Within r2SCAN, a (101̄1)-oriented hexagonal Pd₅La surface in P6/mmm is found to have a surface energy σ of 1.51 J/m2.

tetragonal GaLiS₂ in I4̄2d was studied in r2SCANh, where its heat of formation equals -1.22 eV/atom.

MgCd3Te4 in P-43m was studied in r2SCAN+rVV10, where its bulk modulus equals 42 GPa.

Within HSE06, YScO3 in R3c is found to have a theoretical band gap Eg of 6.27 eV. Experiment gives YScO3 (amorphous) a band gap of 6.0 eV (film).